Calculated properties

Calculations on neutral lithium in an interstitial position (Liᵢ) in ScGaO₃ [R3c, no. 161] (supercell of 40 atoms) with GGA-PBEsol yield a calculated largest Eg near the Fermi energy of 3.750 eV and a calculated energy separation between the highest filled and lowest empty states of 0.000 eV.
With GGA-PBEsol, we obtain for B2 VFe (110) (film thickness 4.0 Å) a calculated Eg of 0.00 eV.
With r²SCAN+D3(BJ)-ATM, we obtain for Sn₃ZnO₄ [Pmm2, no. 25] an E_f of -1.33 eV atom⁻¹.
With rev-vdW-DF2, we obtain for a 2D slab of chromium silicon telluride [R-3, no. 148] (1-layer) an electron affinity χ of 4.70 eV.
Calculations on the (11-20) surface of CuCrSe2 [R3m] (5.5 Å film) with GGA-PBEsol yield a mean density of states in a window of roughly ±0.2 eV centred on EF of 0.445 states/eV per atom, a spin polarization near the Fermi level of 100 % and a highest spin magnetic moment among all atomic sites of 2.940 μB.
With r²SCAN, we obtain for ordered PbS₀.₈Se₀.₂ (11-20) [R-3m, no. 166] (film thickness 8.6 Å) an electron affinity χ of 3.25 eV.
With r²SCAN, we obtain for lonsdaleite (C) [P63/mmc] a second-order elastic constant C44 of 486.1 GPa, a ν_VRH of 0.064, a speed of sound (longitudinal, polycrystalline) of 18.39 km/s, a polycrystalline transverse sound velocity of 12.55 km/s and an elastic-constant Debye temperature TD of 2283 K. Measurements on C (diamond, Fd-3m) find a Poisson's ratio of 0.07 (indenter), a longitudinal speed of sound of 18000 m/s, a transverse speed of sound of 12.3 km/s (derived from measured elastic constants) and a Debye temperature of 1860 K (approximate value).
Calculations on barium replacing lanthanum (Ba_La) in LaTeCl [P4/nmm, no. 129] (25% Ba substitution) with HSEsol (remark: doubtful) yield a total spin magnetic moment of the cell of 0.250 μB and a highest spin magnetic moment among all atomic sites of 0.052 μB.
Calculations on ordered Ge₀.₅Si₀.₅O₂ (100) [P-42₁m, no. 113] (film thickness 4.3 Å) with LDA yield a VBM depth below vacuum of 8.98 eV.
Calculations on the (010) surface of orthorhombic ZnGeN2 [Pna21] (9.7 Å film) with HSE06@PBE yield a VBM depth below vacuum of 6.94 eV.
Calculations on CrSnO₄ [Cmmm, no. 65] with PET-OMat-S (machine-learned potential) yield a softest optical mode frequency at q = 0 (negative if unstable) of -192.5 1/cm.
Calculations on wurtzite magnesium sulfide (10-10) (film thickness 3.5 Å) with HSE06@PBE yield an electron affinity χ of 2.46 eV.